First-principles data

| crystal | system | theory | result |
|---|---|---|---|
| first transition state for Si-O bond breaking in aqueous etching of SiO2 (cluster model Si(OH)2F-OSiH3, H2O attack assisted by NH3) | 3 further explicit waters, etchant at 1 mol/L, associative path; at this point: Si-O forms and H transfer | ωB97M-V/SMD//B3LYP-D4 | Wiberg bond index of the Si–O bond to the leaving group 0.69; central Si atomic charge (IAO) 1.94 e; IAO charge q(O) of the leaving atom -1.02 e; Si-O WBO (bond being formed) 0.23 |
| second intermediate in the aqueous cleavage of the Si-O bond of Si(OSi(OH)3)2(OH)-OSi(OH)3 (a cluster model of SiO2) by OH⁻ | 3 further explicit waters, etchant at 1 mol/L, associative path; at this point: adduct | ωB97M-V/SMD//B3LYP-D4 | Wiberg bond index of the Si–O bond to the leaving group 0.61; central Si atomic charge (IAO) 1.87 e; IAO charge q(O) of the leaving atom -1.01 e |
| fifth transition state in the aqueous cleavage of the Si-O bond of SiF3-OSi(NH2)3 (a cluster model of silicon oxynitride) by HF2⁻ | 3 further explicit waters, etchant at 1 mol/L, associative path; at this point: Si-F forms | ωB97M-V/SMD//B3LYP-D4 | Wiberg bond index of the Si–O bond to the leaving group 0.64; central Si atomic charge (IAO) 2.02 e; IAO charge q(O) of the leaving atom -1.02 e; Si-F WBO (bond being formed) 0.08 |
| TS2 for H2SO4-assisted Si–O hydrolysis of Si(OSiH3)2F-OSiH3 (SiO2 cluster model) in water | 3 further explicit waters, etchant at 1 mol/L, its parts already together, associative path; at this point: 2 H transfers | ωB97M-V/SMD//B3LYP-D4 | Wiberg bond index of the Si–O bond to the leaving group 0.45; central Si atomic charge (IAO) 1.93 e; IAO charge q(O) of the leaving atom -0.91 e |
| first transition state in the aqueous cleavage of the Si-O bond of Si(CH3)(OH)2-OH (a cluster model of a low-k organosilicate) by HF2⁻ | 3 further explicit waters, etchant at 1 mol/L, associative path; at this point: Si-F forms and H transfer | ωB97M-V/SMD//B3LYP-D4 | Wiberg bond index of the Si–O bond to the leaving group 0.70; central Si atomic charge (IAO) 1.81 e; IAO charge q(O) of the leaving atom -0.91 e; Si-F WBO (bond being formed) 0.24 |
| third transition state in the aqueous cleavage of the Si-O bond of Si(OH)2-O in the ring Si(OH)2O(SiH2O) (a cluster model of strained SiO2) by water | 3 further explicit waters, in pure water, associative path; at this point: Si-O breaks | ωB97M-V/SMD//B3LYP-D4 | Wiberg bond index of the Si–O bond to the leaving group 0.24; central Si atomic charge (IAO) 1.89 e; IAO charge q(O) of the leaving atom -1.14 e |
| second intermediate in the aqueous cleavage of the Si-O bond of Si(OH)F2-OSiH3 (a cluster model of SiO2) by HF with H3PO4 | 3 further explicit waters, etchant at 1 mol/L, its parts already together, associative path; at this point: adduct | ωB97M-V/SMD//B3LYP-D4 | Wiberg bond index of the Si–O bond to the leaving group 0.41; central Si atomic charge (IAO) 2.03 e; IAO charge q(O) of the leaving atom -0.86 e |
| first transition state in the aqueous cleavage of the Si-O bond of Si(OH)3-OAl(OH)2(H2O) (a cluster model of a silicate of Al) by acid hydrolysis with H3O⁺ | 3 further explicit waters, etchant at 1 mol/L, associative path; at this point: Si-O forms and 2 H transfers | ωB97M-V/SMD//B3LYP-D4 | Wiberg bond index of the Si–O bond to the leaving group 0.55; central Si atomic charge (IAO) 1.92 e; IAO charge q(O) of the leaving atom -0.89 e; Si-O WBO (bond being formed) 0.21 |